Computed values

| crystal | space group | case | theory | remark | result |
|---|---|---|---|---|---|
| cubic ordered In₀.₇₅Al₀.₂₅As | P-43m | Nb dopant on an In site (Nb_In), ordered alloy | r²SCAN+rVV10 with HSE06 band edges | spin-orbit coupling matters here, and is left out; less sure for a partly filled d or f shell; a charge may not be stable | double donor level (2+/+) above E_v 0.15 eV; double donor level (2+/+) below E_c 0.89 eV |
| alpha-aluminium oxide | - | vanadium dopant on an Al site, charge -1, spin 3/2, about C3 symmetry, nucleus: V with 6 O at 2.03 to 2.08 Å, part of the defect and with the most spin | r²SCAN on HSE06 geometries | transition-metal guests' couplings missed their lab check; the orbital term is left out, and may be large | isotropic part of the ⁵¹V A tensor -105 MHz; ⁵¹V anisotropic hyperfine coupling constant b (A_∥ = A_iso + 2b) 0.67 MHz |
| amorphous In-Zn-O with In:Zn = 1:5 | - | In atom (with a share of the trapped electrons; neighbours O at 2.17, 2.17, 2.22 and 2.32 Å; nearest metal Zn at 2.74 Å; 2.77 Å from the defect) at interstitial H (charge -1; as a hydroxyl; nearest metals Zn at 2.4 Å, Zn at 2.5 Å, Zn at 2.7 Å, Zn at 2.8 Å and In at 2.8 Å) | LAK ΔSCF on r²SCAN geometries | not checked against measurements; a learned potential made the glass; it may ionize in a larger cell; metals trap two of the electrons, and in HSE06 such forms are almost never as stable as charge +1; includes a lasting rearrangement of the glass; without the cell's charged background, about 0.2 eV higher per unit of positive charge | In 3d BE shift vs. mean In BE of the defect-free film -0.68 eV |
| an O vacancy near the interface of SiO2 on Si0.5Ge0.5(001) strained to Si | - | 5.7 Å into the amorphous SiO2 from interface 1, total charge 0, reaction: Si-Si + H2 → Si-H + H-Si | HISS + transition-state theory with a kT/h prefactor | one path at one site in one model; not checked against measurements | zero-point-corrected log10 of the reverse reaction rate in s⁻¹ at 125 °C -36.4; zero-point-corrected log10 of the reverse reaction rate in s⁻¹ at 400 °C -16.0 |